Simulation summary

Within r²SCAN, Al2Ag3Mg (space group P4/mmm, no. 123) is found to have a silver 4d occupation number per atom of 9.8, an EF-referenced center of mass of the occupied Ag 4d partial DOS of -6.14 eV, an aluminum 3p occupation number per atom of 2.6 and an EF-referenced center of mass of the occupied Al 3p partial DOS of -4.22 eV.
InTiHf6 (space group P4/mmm, no. 123) was studied in r²SCAN, where its plasma energy equals 2.67 eV, its rms band velocity at the Fermi level equals 2.17 ×10⁵ m/s, its ρλ equals 16.3 ×10⁻¹⁶ Ω m², its minimum unscreened plasma frequency equals 2.32 eV, its largest principal plasma frequency equals 2.82 eV and its ρλ product along the best axis equals 14.5 ×10⁻¹⁶ Ω m².